Simulation summary

Crystal & System & Functional & Remark & ΔE of dissociation at 0 K [eV] \\
\hline
gas-phase dissociation Cu(hfac)⁻ → Cu⁻ + hfac & hfac: hexafluoroacetylacetonato & ωB97M-V//ωB97X-D3(BJ) & not checked against measurements & 4.18 \\
fragmentation of gaseous WHF$_4$⁺ to WF$_4$⁺ and a neutral H atom & - & ωB97M-V//ωB97X-D3(BJ) & not checked against measurements & 2.29 \\
gas-phase bond cleavage in CF$_3$CHFCHF$_2$⁺ yielding neutral F and a rearranged isomer of CHF$_2$CHCF$_3$⁺ & parent molecule: 1,1,1,2,3,3-hexafluoropropane & ωB97M-V//ωB97X-D3(BJ) & not checked against measurements & 1.95 \\
gas-phase fragmentation of the SnF(OH)$_2$⁻ anion to SnF(OH)⁻ and neutral OH & - & ωB97M-V//ωB97X-D3(BJ) & not checked against measurements & 4.23 \\
gas-phase dissociation MgCl(OiPr)⁺ → Mg(OiPr)⁺ (rearranged) + Cl & - & ωB97M-V//ωB97X-D3(BJ) & not checked against measurements & 2.78 \\
dissociation of WClBr⁻ into WCl and Br⁻ in the gas phase & - & ωB97M-V//ωB97X-D3(BJ) & not checked against measurements; a ground state's spin is unsure; the ion may have a lower form & 2.50 \\
gas-phase fragmentation of the TaF$_2$(OH)⁻ anion to TaF$_2$⁻ and neutral OH & - & ωB97M-V//ωB97X-D3(BJ) & not checked against measurements; a ground state's spin is unsure & 4.60 \\
the gas-phase dissociation GeF3(NH2)⁺ → GeF3 + NH2⁺ & - & ωB97M-V//ωB97X-D3(BJ) & not checked against measurements & 4.15 \\
gas-phase dissociation InMe2(NHtBu)⁺ → InMe(NHtBu) + CH3⁺ & - & ωB97M-V//ωB97X-D3(BJ) & not checked against measurements & 5.28 \\
gas-phase dissociation Si(nBu)F3⁺ → SiF3⁺ + nBu & - & ωB97M-V//ωB97X-D3(BJ) & not checked against measurements & 3.03 \\
dissociation of MoSCl$_4$⁻ into MoCl$_4$ and S⁻ in the gas phase & - & ωB97M-V//ωB97X-D3(BJ) & not checked against measurements; unsure, as CCSD(T) disagrees & 4.60 \\
the gas-phase dissociation Si(OMe)3(OtBu)⁺ → Si(OMe)3⁺ + OtBu & - & ωB97M-V//ωB97X-D3(BJ) & not checked against measurements & 2.26 \\
dissociation of YCl$_3$(CO)⁻ into YCl$_2$(CO) and Cl⁻ in the gas phase & - & ωB97M-V//ωB97X-D3(BJ) & not checked against measurements & 3.35 \\
bond cleavage in isolated SiCl$_2$(NH$_2$)$_2$⁻ giving SiCl$_2$(NH$_2$) + NH$_2$⁻ & - & ωB97M-V//ωB97X-D3(BJ) & not checked against measurements; the ion is at best metastable & 3.94 \\
gas-phase fragmentation of the Pt(PF$_3$)$_3$⁻ anion to Pt(PF$_3$)$_2$⁻ and neutral PF$_3$ & - & ωB97M-V//ωB97X-D3(BJ) & not checked against measurements & 1.96 \\
reaction SeHCl⁺(g) → SeCl(g) + H⁺(g) & - & ωB97M-V//ωB97X-D3(BJ) & not checked against measurements & 6.98 \\
gas-phase dissociation CF3CH2OCF2CHF2⁺ → CHF2CF2O⁺ (rearranged) + CF3CH2 & parent molecule: 1,1,2,2-tetrafluoroethyl 2,2,2-trifluoroethyl ether & ωB97M-V//ωB97X-D3(BJ) & not checked against measurements & 0.22 \\
reaction SiFClBrI⁺(g) → SiFBrI(g) + Cl⁺(g) & - & ωB97M-V//ωB97X-D3(BJ) & not checked against measurements & 7.71 \\
gas-phase dissociation Ni(allyl)2⁺ → Ni(allyl)⁺ + allyl & - & ωB97M-V//ωB97X-D3(BJ) & not checked against measurements; the double hybrid and the other functionals disagree & 2.68 \\
gas-phase dissociation ZnEt(OtBu)⁺ → ZnEt + OtBu⁺ (rearranged) & - & ωB97M-V//ωB97X-D3(BJ) & not checked against measurements & 0.98 \\
gas-phase dissociation GaF3(thf)⁺ (in loosely held pieces) → GaF2(thf) + F⁺ & thf: tetrahydrofuran & ωB97M-V//ωB97X-D3(BJ) & not checked against measurements & 12.66 \\
gas-phase dissociation Al(OiPr)⁺ → Al + OiPr⁺ (rearranged) & - & ωB97M-V//ωB97X-D3(BJ) & not checked against measurements & 2.04 \\
dissociation of BH$_2$I⁻ into BHI and H⁻ in the gas phase & - & ωB97M-V//ωB97X-D3(BJ) & not checked against measurements & 4.21 \\
the gas-phase dissociation Si(CF3)3⁻ → Si(CF3)2⁻ + CF3 & - & ωB97M-V//ωB97X-D3(BJ) & not checked against measurements & 3.67 \\